Calculated properties

formula & symmetry & system & method & remark & effective mass of electrons [m_0] \\
\hline
double perovskite strontium aluminum niobate & - & +0.75% isotropic strain within the (111) plane & r²SCAN & doubtful: the result may have an error that comes from the set-up or the analysis & 0.98 \\
Pb2Mg2SSe3 & P4mm & - & SG4 & - & 0.24 \\
CsNa2SbSe4 & I-42m & - & r²SCAN & - & 0.81 \\
MgCdSn2O4 & Pmm2 & - & r2SCAN+rVV10 & - & 0.40 \\